Relaxed structures from a DFT study of the asymmetric 34.3° tilt grain boundary about [110], (-6 6 5)/(1 -1 -3) in fcc Cu

They can include metastable forms and reference structures, such as a clean host or a free molecule. Learned potentials proposed many of the starting structures, and made any amorphous part.

A form of the boundary (Cu330), relaxed in r2SCAN:
330
Lattice="5.0567 0 -0.0043 0 25.0293 -0.0165 -0.0249 5.9318 30.1664" pbc="T T T"
Cu 1.238 12.495 0.004
Cu 3.793 12.515 0
Cu 1.263 8.08 0.134
Cu 3.791 8.08 0.134
Cu 0 10.299 0.079
Cu 2.528 10.299 0.08
Cu 2.527 5.907 0.293
Cu 5.055 5.907 0.288
Cu 1.262 3.74 0.506
Cu 3.791 3.74 0.506
Cu 2.526 1.544 0.774
Cu 5.055 1.544 0.774
Cu 1.263 24.419 1.161
Cu 3.791 24.419 1.161
Cu -0.001 22.228 1.463
Cu 2.527 22.228 1.459
Cu 1.261 20.015 1.728
Cu 3.79 20.015 1.728
Cu 1.26 15.596 1.933
Cu 3.788 15.596 1.933
Cu 2.525 17.839 1.914
Cu 5.053 17.839 1.914
Cu 2.526 13.369 1.988
Cu 5.054 13.369 1.984
Cu 1.261 11.172 2.09
Cu 3.789 11.172 2.09
Cu 2.523 8.96 2.154
Cu 5.051 8.96 2.154
Cu 1.258 6.799 2.318
Cu 3.787 6.799 2.318
Cu 2.523 4.667 2.517
Cu 5.051 4.667 2.517
Cu 1.258 2.484 2.694
Cu 3.786 2.484 2.694
Cu 2.523 25.385 3.097
Cu 5.052 25.385 3.097
Cu 1.26 23.215 3.414
Cu 3.788 23.215 3.414
Cu 2.522 20.998 3.666
Cu 5.05 20.998 3.666
Cu 2.519 16.415 3.949
Cu 5.048 16.415 3.949
Cu 1.261 14.164 3.981
Cu 3.789 14.164 3.981
Cu 1.253 18.701 4.018
Cu 3.782 18.701 4.018
Cu 1.254 9.799 4.148
Cu 3.782 9.799 4.148
Cu 2.523 12.033 4.116
Cu 5.051 12.033 4.112
Cu 2.518 7.647 4.331
Cu 5.047 7.647 4.33
Cu 2.518 3.389 4.621
Cu 5.046 3.389 4.621
Cu 1.255 5.559 4.612
Cu 3.783 5.559 4.612
Cu 1.255 1.334 5.046
Cu 3.783 1.334 5.046
Cu 2.52 24.286 5.372
Cu 5.048 24.286 5.373
Cu 1.249 22.102 5.639
Cu 3.777 22.102 5.639
Cu 1.248 15.471 5.938
Cu 3.777 15.471 5.938
Cu 2.511 19.994 5.872
Cu 5.038 19.994 5.868
Cu 2.512 10.658 6.085
Cu 5.04 10.658 6.085
Cu 2.512 17.555 6.118
Cu 5.04 17.556 6.117
Cu 1.251 8.375 6.333
Cu 3.78 8.375 6.333
Cu 1.249 12.852 6.261
Cu 3.778 12.852 6.261
Cu 1.251 4.034 6.587
Cu 3.779 4.034 6.587
Cu 2.516 6.193 6.848
Cu 5.045 6.193 6.851
Cu 2.515 1.932 7.116
Cu 5.044 1.933 7.112
Cu 2.508 23.181 7.487
Cu 5.036 23.18 7.483
Cu 2.512 14.486 7.723
Cu 5.04 14.486 7.723
Cu 1.246 18.94 7.692
Cu 3.774 18.94 7.692
Cu 1.246 10.155 8.049
Cu 3.774 10.154 8.049
Cu 1.244 25.136 8.347
Cu 3.773 25.136 8.347
Cu 1.247 16.55 8.397
Cu 3.775 16.55 8.397
Cu 2.51 20.912 8.381
Cu 5.038 20.911 8.383
Cu 2.512 8.032 8.512
Cu 5.04 8.032 8.513
Cu 2.511 4.189 8.64
Cu 5.04 4.189 8.64
Cu 2.51 12.229 8.6
Cu 5.038 12.229 8.6
Cu 2.506 1.912 9.587
Cu 5.035 1.912 9.587
Cu 1.245 6.117 9.587
Cu 3.774 6.117 9.587
Cu 1.244 22.754 9.561
Cu 3.772 22.754 9.561
Cu 2.51 18.416 9.69
Cu 5.038 18.417 9.69
Cu 1.246 14.195 9.782
Cu 3.774 14.195 9.782
Cu 2.508 10.079 10.07
Cu 5.036 10.079 10.07
Cu 1.244 20.409 10.56
Cu 3.773 20.409 10.56
Cu 2.507 24.66 10.563
Cu 5.036 24.66 10.563
Cu 1.244 3.781 10.749
Cu 3.772 3.781 10.749
Cu 2.509 16.16 10.678
Cu 5.037 16.16 10.678
Cu 1.243 12.016 10.894
Cu 3.771 12.016 10.894
Cu 2.507 7.846 10.961
Cu 5.035 7.846 10.961
Cu 2.507 22.324 11.666
Cu 5.035 22.324 11.666
Cu 1.244 18.086 11.792
Cu 3.772 18.086 11.792
Cu 1.242 26.522 11.751
Cu 3.77 26.522 11.751
Cu 2.507 5.616 11.87
Cu 5.035 5.616 11.87
Cu 2.507 13.919 11.931
Cu 5.035 13.919 11.931
Cu 1.242 9.728 12.133
Cu 3.77 9.728 12.133
Cu 2.507 20.032 12.746
Cu 5.035 20.032 12.746
Cu 1.241 24.237 12.732
Cu 3.77 24.237 12.732
Cu 2.506 3.357 12.914
Cu 5.034 3.357 12.914
Cu 1.242 15.836 12.899
Cu 3.77 15.836 12.899
Cu 1.241 7.466 13.113
Cu 3.77 7.466 13.113
Cu 2.505 11.655 13.077
Cu 5.033 11.655 13.077
Cu 1.241 21.947 13.801
Cu 3.769 21.947 13.801
Cu 2.505 17.745 13.936
Cu 5.034 17.745 13.932
Cu 2.504 26.114 13.919
Cu 5.032 26.114 13.914
Cu 1.24 5.218 14.071
Cu 3.769 5.218 14.071
Cu 1.24 13.563 14.083
Cu 3.768 13.563 14.083
Cu 2.504 9.364 14.239
Cu 5.032 9.363 14.239
Cu 1.24 19.662 14.925
Cu 3.768 19.663 14.924
Cu 2.503 23.851 14.899
Cu 5.032 23.851 14.895
Cu 2.503 15.471 15.085
Cu 5.031 15.471 15.081
Cu 1.239 27.985 15.069
Cu 3.767 27.985 15.085
Cu 1.238 11.279 15.246
Cu 3.766 11.279 15.246
Cu 2.503 7.09 15.271
Cu 5.031 7.09 15.271
Cu 2.503 21.578 15.931
Cu 5.031 21.578 15.927
Cu 1.238 17.378 16.087
Cu 3.767 17.378 16.087
Cu 1.237 25.723 16.1
Cu 3.766 25.723 16.1
Cu 2.501 13.196 16.234
Cu 5.029 13.196 16.234
Cu 2.502 4.827 16.252
Cu 5.03 4.827 16.252
Cu 1.237 8.994 16.37
Cu 3.765 8.994 16.37
Cu 2.502 19.286 17.093
Cu 5.03 19.286 17.089
Cu 1.237 23.475 17.058
Cu 3.765 23.475 17.057
Cu 1.236 15.105 17.271
Cu 3.764 15.105 17.271
Cu 2.501 27.584 17.256
Cu 5.029 27.584 17.252
Cu 1.236 6.705 17.439
Cu 3.765 6.705 17.438
Cu 2.5 10.909 17.424
Cu 5.028 10.909 17.42
Cu 1.236 21.213 18.037
Cu 3.764 21.213 18.037
Cu 2.499 17.022 18.239
Cu 5.027 17.022 18.235
Cu 2.499 25.325 18.3
Cu 5.028 25.325 18.296
Cu 1.236 4.419 18.419
Cu 3.765 4.419 18.419
Cu 1.234 12.855 18.379
Cu 3.762 12.855 18.378
Cu 2.499 8.617 18.504
Cu 5.028 8.617 18.5
Cu 2.499 23.095 19.21
Cu 5.028 23.095 19.205
Cu 1.235 18.925 19.276
Cu 3.763 18.925 19.276
Cu 1.234 27.16 19.422
Cu 3.762 27.16 19.422
Cu 2.498 14.781 19.492
Cu 5.026 14.781 19.488
Cu 2.499 6.281 19.607
Cu 5.027 6.281 19.603
Cu 1.234 10.532 19.611
Cu 3.762 10.532 19.611
Cu 2.499 20.862 20.1
Cu 5.027 20.862 20.096
Cu 1.232 16.746 20.388
Cu 3.761 16.746 20.388
Cu 2.496 12.525 20.481
Cu 5.025 12.525 20.476
Cu 1.234 8.187 20.61
Cu 3.762 8.187 20.61
Cu 1.232 24.824 20.584
Cu 3.761 24.824 20.584
Cu 2.5 29.029 20.584
Cu 5.028 29.03 20.579
Cu 2.495 26.752 21.53
Cu 5.023 26.753 21.526
Cu 2.496 18.712 21.571
Cu 5.025 18.713 21.566
Cu 2.494 22.91 21.658
Cu 5.023 22.909 21.653
Cu 1.234 5.806 21.824
Cu 3.762 5.806 21.824
Cu 2.496 10.029 21.789
Cu 5.025 10.03 21.783
Cu 1.231 14.392 21.773
Cu 3.759 14.392 21.773
Cu 1.232 20.787 22.121
Cu 3.76 20.787 22.121
Cu 2.494 16.455 22.448
Cu 5.023 16.456 22.443
Cu 1.232 12.001 22.478
Cu 3.76 12.001 22.478
Cu 2.498 7.76 22.683
Cu 5.027 7.761 22.683
Cu 2.491 29.009 23.054
Cu 5.019 29.009 23.054
Cu 2.49 24.748 23.322
Cu 5.018 24.748 23.315
Cu 1.227 26.907 23.583
Cu 3.756 26.907 23.584
Cu 1.226 22.566 23.837
Cu 3.755 22.566 23.837
Cu 1.228 18.089 23.91
Cu 3.757 18.089 23.91
Cu 5.023 13.386 24.049
Cu 2.494 13.386 24.052
Cu 2.494 20.284 24.085
Cu 5.022 20.283 24.081
Cu 1.229 15.47 24.232
Cu 3.758 15.47 24.232
Cu 2.496 10.947 24.299
Cu 5.024 10.947 24.298
Cu 1.23 8.839 24.531
Cu 3.757 8.839 24.531
Cu 2.487 6.655 24.798
Cu 5.015 6.655 24.793
Cu 1.223 29.608 25.124
Cu 3.752 29.608 25.124
Cu 2.488 27.552 25.549
Cu 5.017 27.552 25.545
Cu 1.223 25.382 25.559
Cu 3.751 25.382 25.558
Cu 2.488 23.295 25.84
Cu 5.016 23.294 25.836
Cu 1.224 21.142 26.023
Cu 3.753 21.142 26.023
Cu 2.484 18.908 26.054
Cu 5.012 18.908 26.054
Cu 1.224 12.24 26.152
Cu 3.753 12.24 26.152
Cu 2.487 14.526 26.221
Cu 5.015 14.526 26.217
Cu 1.217 16.777 26.189
Cu 3.745 16.777 26.19
Cu 2.484 9.943 26.504
Cu 5.013 9.943 26.5
Cu 1.218 7.726 26.757
Cu 3.747 7.726 26.757
Cu 2.483 5.556 27.073
Cu 5.011 5.556 27.069
Cu 1.22 28.457 27.476
Cu 3.748 28.457 27.476
Cu 5.012 26.274 27.649
Cu 2.483 26.274 27.653
Cu 1.22 24.142 27.852
Cu 3.748 24.142 27.852
Cu 2.484 21.981 28.016
Cu 5.012 21.981 28.012
Cu 1.217 19.769 28.08
Cu 3.745 19.769 28.08
Cu 1.218 15.345 28.237
Cu 3.746 15.345 28.237
Cu 2.48 17.572 28.182
Cu 5.009 17.572 28.182
Cu 2.482 13.103 28.256
Cu 5.01 13.103 28.252
Cu 1.216 10.926 28.442
Cu 3.745 10.926 28.442
Cu 2.479 8.714 28.711
Cu 5.008 8.714 28.707
Cu 1.215 6.522 29.009
Cu 3.744 6.522 29.009
Cu 2.48 29.397 29.396
Cu 5.008 29.397 29.392
Cu 1.215 27.201 29.664
Cu 3.744 27.201 29.664
Cu 2.479 25.034 29.878
Cu 5.007 25.034 29.878
Cu 1.215 22.861 30.036
Cu 3.743 22.861 30.037
Cu 2.478 20.643 30.091
Cu 5.006 20.643 30.091

A form of the boundary (Cu356), relaxed in r2SCAN:
356
Lattice="5.0567 0 -0.0013 0 25.0293 0.0215 1.2549 2.5509 32.4893" pbc="T T T"
Cu 1.896 23.928 0.116
Cu 4.424 23.928 0.116
Cu 0.631 21.745 0.374
Cu 3.16 21.745 0.374
Cu 1.895 19.56 0.626
Cu 4.423 19.56 0.626
Cu 0.63 17.374 0.824
Cu 3.159 17.374 0.824
Cu 0.632 12.961 1.008
Cu 3.16 12.961 1.008
Cu 1.895 15.187 0.96
Cu 4.423 15.187 0.96
Cu 1.897 10.738 1.068
Cu 4.425 10.738 1.068
Cu 0.633 8.549 1.189
Cu 3.161 8.549 1.19
Cu 1.897 6.364 1.36
Cu 4.425 6.364 1.36
Cu 0.632 4.199 1.6
Cu 3.16 4.199 1.599
Cu 1.896 2.03 1.85
Cu 4.425 2.03 1.85
Cu 0.631 24.86 2.068
Cu 3.159 24.86 2.068
Cu 1.895 22.682 2.34
Cu 4.423 22.682 2.34
Cu 0.63 20.483 2.591
Cu 3.159 20.483 2.591
Cu 1.894 18.26 2.831
Cu 4.422 18.26 2.831
Cu 1.895 13.841 3.025
Cu 4.424 13.841 3.025
Cu 0.63 16.082 3.017
Cu 3.158 16.082 3.017
Cu 0.632 11.614 3.077
Cu 3.161 11.614 3.077
Cu 1.896 9.435 3.208
Cu 4.425 9.435 3.208
Cu 0.632 7.248 3.341
Cu 3.16 7.248 3.341
Cu 1.895 5.094 3.587
Cu 4.424 5.094 3.587
Cu 0.631 2.962 3.838
Cu 3.16 2.962 3.838
Cu 1.894 0.763 4.011
Cu 4.423 0.763 4.011
Cu 0.63 23.642 4.315
Cu 3.158 23.642 4.315
Cu 1.894 21.482 4.541
Cu 4.422 21.482 4.541
Cu 0.629 19.223 4.758
Cu 3.157 19.223 4.758
Cu 3.158 14.667 5.05
Cu 1.897 12.426 5.076
Cu 4.425 12.426 5.076
Cu 0.63 14.668 5.05
Cu 1.892 16.951 5.133
Cu 4.42 16.951 5.132
Cu 0.631 10.305 5.242
Cu 3.16 10.306 5.242
Cu 1.895 8.096 5.319
Cu 4.423 8.096 5.319
Cu 0.63 5.956 5.562
Cu 3.158 5.956 5.562
Cu 0.629 1.669 5.942
Cu 3.157 1.669 5.942
Cu 1.894 3.868 5.901
Cu 4.422 3.868 5.901
Cu 1.893 24.594 6.291
Cu 4.421 24.594 6.292
Cu 0.628 22.515 6.593
Cu 3.156 22.514 6.593
Cu 1.89 20.322 6.657
Cu 4.419 20.322 6.657
Cu 1.89 13.734 7.043
Cu 4.418 13.734 7.043
Cu 0.626 18.255 7.008
Cu 3.154 18.256 7.01
Cu 0.625 15.815 7.225
Cu 3.153 15.817 7.223
Cu 0.629 8.964 7.253
Cu 3.157 8.964 7.253
Cu 1.892 11.152 7.39
Cu 4.421 11.151 7.39
Cu 1.894 6.701 7.547
Cu 4.422 6.701 7.547
Cu 1.892 2.409 7.886
Cu 4.421 2.409 7.886
Cu 0.629 4.538 8.127
Cu 3.157 4.538 8.128
Cu 0.628 25.324 8.303
Cu 3.156 25.324 8.303
Cu 3.154 21.15 8.576
Cu 0.626 21.151 8.576
Cu 1.889 17.185 8.812
Cu 4.418 17.185 8.812
Cu 0.626 12.793 8.852
Cu 3.154 12.793 8.852
Cu 1.891 23.236 8.966
Cu 4.419 23.236 8.96
Cu 1.892 8.5 9.235
Cu 4.421 8.5 9.235
Cu 1.89 14.838 9.558
Cu 4.418 14.837 9.558
Cu 0.629 6.387 9.731
Cu 3.157 6.387 9.731
Cu 0.625 19.073 9.701
Cu 3.153 19.073 9.702
Cu 0.628 10.562 9.768
Cu 3.156 10.562 9.768
Cu 0.628 2.367 9.94
Cu 3.156 2.367 9.94
Cu 1.892 25.205 10.473
Cu 4.42 25.203 10.472
Cu 1.892 4.412 10.726
Cu 4.42 4.412 10.725
Cu 1.889 21.094 10.682
Cu 4.418 21.094 10.682
Cu 0.625 16.735 10.849
Cu 3.154 16.735 10.85
Cu 1.891 12.53 10.927
Cu 4.419 12.53 10.927
Cu 0.627 8.408 11.264
Cu 3.156 8.408 11.264
Cu 0.625 23.149 11.447
Cu 3.154 23.149 11.448
Cu 0.626 14.489 11.842
Cu 3.154 14.489 11.842
Cu 1.889 18.722 11.817
Cu 4.418 18.722 11.817
Cu 1.891 2.137 12.011
Cu 4.419 2.136 12.011
Cu 1.891 10.352 12.055
Cu 4.419 10.352 12.055
Cu 0.627 6.165 12.154
Cu 3.155 6.165 12.155
Cu 0.625 20.689 12.773
Cu 3.153 20.689 12.773
Cu 1.889 24.873 12.891
Cu 4.417 24.874 12.89
Cu 1.889 16.413 12.964
Cu 4.418 16.413 12.964
Cu 0.626 3.97 13.08
Cu 3.155 3.97 13.08
Cu 0.626 12.254 13.081
Cu 3.154 12.254 13.081
Cu 1.891 8.049 13.327
Cu 4.419 8.049 13.327
Cu 1.889 22.598 13.752
Cu 4.417 22.599 13.752
Cu 0.624 18.36 13.948
Cu 3.153 18.36 13.947
Cu 0.625 1.696 14.113
Cu 3.154 1.696 14.113
Cu 1.889 14.167 14.061
Cu 4.418 14.168 14.061
Cu 0.626 9.986 14.232
Cu 3.154 9.986 14.232
Cu 1.89 5.802 14.33
Cu 4.419 5.802 14.33
Cu 1.887 20.301 14.905
Cu 4.416 20.301 14.905
Cu 0.624 24.444 15.042
Cu 3.152 24.444 15.042
Cu 0.624 16.073 15.108
Cu 3.152 16.073 15.107
Cu 1.888 11.897 15.232
Cu 4.417 11.897 15.232
Cu 1.889 3.561 15.275
Cu 4.417 3.561 15.275
Cu 0.625 7.688 15.445
Cu 3.153 7.688 15.445
Cu 0.622 22.19 15.974
Cu 3.151 22.19 15.974
Cu 1.887 17.994 16.096
Cu 4.415 17.994 16.096
Cu 1.887 1.289 16.244
Cu 4.416 1.289 16.222
Cu 3.151 13.804 16.244
Cu 5.68 13.804 16.242
Cu 1.888 9.614 16.391
Cu 4.416 9.614 16.391
Cu 3.152 5.418 16.513
Cu 5.681 5.418 16.514
Cu 3.15 19.92 17.043
Cu 5.678 19.92 17.043
Cu 1.886 24.047 17.213
Cu 4.414 24.047 17.213
Cu 1.886 15.711 17.256
Cu 4.415 15.711 17.256
Cu 3.151 3.164 17.445
Cu 5.679 3.164 17.445
Cu 3.151 11.535 17.38
Cu 5.679 11.535 17.38
Cu 1.887 7.307 17.582
Cu 4.416 7.307 17.582
Cu 1.884 21.806 18.157
Cu 4.413 21.806 18.157
Cu 3.149 17.622 18.256
Cu 5.677 17.622 18.256
Cu 1.885 13.441 18.427
Cu 4.414 13.441 18.427
Cu 3.149 25.912 18.375
Cu 5.678 25.912 18.375
Cu 3.15 9.248 18.54
Cu 5.679 9.248 18.54
Cu 1.886 5.009 18.736
Cu 4.414 5.01 18.735
Cu 1.884 19.559 19.16
Cu 4.412 19.559 19.16
Cu 3.149 15.354 19.406
Cu 5.677 15.354 19.406
Cu 3.148 23.638 19.407
Cu 5.677 23.638 19.407
Cu 1.885 11.195 19.524
Cu 4.413 11.195 19.524
Cu 1.886 2.735 19.597
Cu 4.414 2.735 19.597
Cu 3.15 6.919 19.715
Cu 5.678 6.919 19.715
Cu 3.148 21.443 20.333
Cu 5.676 21.443 20.333
Cu 1.884 17.256 20.432
Cu 4.412 17.256 20.432
Cu 1.884 25.472 20.477
Cu 4.412 25.471 20.476
Cu 3.149 13.119 20.645
Cu 5.677 13.119 20.645
Cu 1.885 8.886 20.671
Cu 4.414 8.886 20.67
Cu 3.149 4.459 21.04
Cu 5.678 4.459 21.04
Cu 3.147 19.2 21.224
Cu 5.676 19.2 21.224
Cu 3.149 10.874 21.638
Cu 5.678 10.873 21.638
Cu 1.884 15.078 21.56
Cu 4.412 15.078 21.56
Cu 1.885 6.514 21.806
Cu 4.414 6.514 21.805
Cu 1.883 23.196 21.762
Cu 4.411 23.196 21.762
Cu 1.883 2.405 22.016
Cu 4.411 2.403 22.015
Cu 3.147 25.241 22.548
Cu 5.675 25.241 22.548
Cu 3.147 17.046 22.72
Cu 5.675 17.046 22.72
Cu 3.15 8.535 22.786
Cu 5.678 8.535 22.787
Cu 3.146 21.221 22.757
Cu 5.674 21.221 22.757
Cu 1.885 12.771 22.929
Cu 4.413 12.77 22.929
Cu 1.882 19.108 23.253
Cu 4.411 19.108 23.253
Cu 1.884 4.372 23.527
Cu 4.412 4.372 23.522
Cu 3.149 14.815 23.635
Cu 5.677 14.815 23.635
Cu 1.885 10.423 23.676
Cu 4.414 10.423 23.676
Cu 3.149 6.458 23.912
Cu 5.677 6.457 23.912
Cu 3.147 2.284 24.185
Cu 5.675 2.284 24.185
Cu 3.146 23.07 24.36
Cu 5.674 23.07 24.36
Cu 1.882 25.199 24.602
Cu 4.411 25.199 24.602
Cu 1.881 20.907 24.94
Cu 4.409 20.907 24.94
Cu 1.882 16.457 25.097
Cu 4.411 16.456 25.098
Cu 3.146 18.644 25.235
Cu 5.674 18.644 25.235
Cu 3.15 11.791 25.265
Cu 5.678 11.793 25.262
Cu 1.885 13.874 25.445
Cu 4.413 13.874 25.445
Cu 3.149 9.352 25.478
Cu 5.677 9.353 25.479
Cu 1.884 7.286 25.83
Cu 4.413 7.286 25.831
Cu 3.147 5.094 25.894
Cu 5.675 5.094 25.895
Cu 1.882 3.014 26.196
Cu 4.41 3.014 26.196
Cu 3.146 25.939 26.545
Cu 5.674 25.939 26.545
Cu 1.881 23.74 26.587
Cu 4.409 23.74 26.587
Cu 3.145 21.652 26.925
Cu 5.673 21.652 26.925
Cu 3.143 17.303 27.246
Cu 5.672 17.303 27.246
Cu 1.88 19.512 27.168
Cu 4.408 19.512 27.168
Cu 1.883 10.657 27.355
Cu 4.411 10.657 27.355
Cu 3.145 12.941 27.438
Cu 5.673 12.94 27.437
Cu 1.878 15.182 27.411
Cu 4.406 15.182 27.412
Cu 3.146 8.385 27.729
Cu 5.674 8.385 27.73
Cu 1.88 6.126 27.946
Cu 4.409 6.126 27.946
Cu 3.145 3.966 28.172
Cu 5.673 3.966 28.172
Cu 1.88 26.845 28.476
Cu 4.409 26.845 28.477
Cu 3.143 24.646 28.65
Cu 5.672 24.646 28.65
Cu 1.879 22.514 28.9
Cu 4.408 22.514 28.9
Cu 3.143 20.36 29.146
Cu 5.671 20.36 29.146
Cu 1.878 18.173 29.279
Cu 4.407 18.173 29.279
Cu 3.142 15.994 29.41
Cu 5.671 15.994 29.411
Cu 3.145 11.526 29.471
Cu 5.673 11.526 29.47
Cu 1.879 13.767 29.462
Cu 4.408 13.767 29.463
Cu 1.881 9.349 29.656
Cu 4.409 9.349 29.656
Cu 3.144 7.125 29.897
Cu 5.673 7.125 29.897
Cu 1.88 4.926 30.148
Cu 4.408 4.926 30.148
Cu 3.143 2.748 30.419
Cu 5.672 2.748 30.419
Cu 1.878 25.578 30.638
Cu 4.407 25.578 30.638
Cu 3.143 23.409 30.888
Cu 5.671 23.409 30.888
Cu 1.878 21.244 31.128
Cu 4.406 21.244 31.128
Cu 3.142 19.059 31.298
Cu 5.67 19.059 31.298
Cu 1.878 16.87 31.419
Cu 4.406 16.87 31.419
Cu 1.88 12.421 31.527
Cu 4.408 12.421 31.527
Cu 3.143 14.647 31.48
Cu 5.671 14.647 31.48
Cu 3.144 10.234 31.664
Cu 5.673 10.235 31.664
Cu 1.88 8.048 31.861
Cu 4.408 8.049 31.861
Cu 3.143 5.863 32.113
Cu 5.672 5.863 32.113
Cu 1.879 3.68 32.372
Cu 4.407 3.68 32.372
